Sn2Li4S5O (Cm, no. 8)
functional: DFT-PBEsol
hole mass (harmonic mean over directions): 1.064 m_e
shear modulus (Hill average): 14.22 GPa
Young's modulus (Hill average): 37.91 GPa
Poisson's ratio (Hill average): 0.333
longitudinal speed of sound in a polycrystal: 4.262 km/s

La2NOCl (P3m1)
functional: SevenNet-l3i5 (machine-learned potential)
lowest optical phonon at the zone centre (negative if imaginary): 84.26 cm⁻¹

Hf2Ir2Co2ZnIn (P-4m2)
functional: DFT-PBEsol
remark: doubtful: two programs disagree under PBEsol
extinction coefficient at 193 nm: 2.211

Zr8SiC3 (R-3m, no. 166), in the Ti8SiC3 lattice
functional: DFT-PBEsol
theoretical band gap: 0.00 eV

ordered In0.75Ga0.25P0.75As0.25 (P3m1, no. 156)
functional: DFT-PBEsol
formation energy: -0.21 eV/atom

Cu2Ni4Fe (C2/m, no. 12)
functional: DFT-PBEsol
magnetic moment: 0.65 μB/atom

Al3Zn2NiY3 (P-62m, no. 189), uniaxially strained by -1% along [0001]
functional: LAK
density of states within about 0.2 eV of the Fermi level: 0.548 states/eV per atom

NiOF3 (C2/m, no. 12), uniaxially strained by -1.6% along [010]
functional: rVV10
magnetic moment: 0.40 μB/atom